DFT results

Crystal & Symmetry & Functional & ΔH_f [eV atom⁻¹] \\
\hline
aluminum vanadate & P3121, no. 152 & r2SCAN+U & -2.76 \\